DFT results

crystal; symmetry; system; theory; remark; result
Na2AcYTe3S; Pm; -; r2SCAN; -; "volumetric mass density 4.912 g/cm3; mean nearest-neighbour (NN) spacing 3.015 angstrom; a-axis lattice constant 7.794 angstrom; lattice parameter b 4.496 angstrom; lattice parameter c 7.809 angstrom; cell angle beta (conventional cell) 106.3 degrees"
CaSn2N2 (calcium tin nitride); R-3m; -; vdW-DF2; without LO-TO splitting; highest optical phonon frequency at Γ 495 cm⁻¹
Cu2HfP2 (copper hafnium phosphide); P-3m1; -; optB88-vdW; -; V/N 15.5 Å³ per atom
eta-Ti3N2; -; pressure: 10 GPa; r2SCAN; -; relative volume change -4.064 %